Formula	Symmetry	Case	Theory	Remark	Smallest first-neighbour distance of tungsten [Å]	Distance from W to its farthest first-shell neighbor [Å]
monoclinic WMoP2Sb2	Cm	-	r²SCAN	-	2.491	2.806
monoclinic NbWSe5	P21/m	-	r²SCAN+rVV10	-	2.508	2.805
monoclinic W3Mo2Ru3	Pm	-	r²SCAN	-	2.599	3.411
monoclinic WOCl2	C2/m	-	r²SCAN+rVV10	-	1.894	1.894
tetragonal YWO4	I41/a	at 12 GPa	r²SCAN	doubtful	1.860	1.860
YWN3	C2/c	-	HSE	-	1.775	1.929
monoclinic TaW7	C2/m	-	r²SCAN	-	2.745	2.772